RuGe (Pm-3m), (110) slab, 8.5 Å thick film by LDA (remark: doubtful) -> work function φ 5.08 eV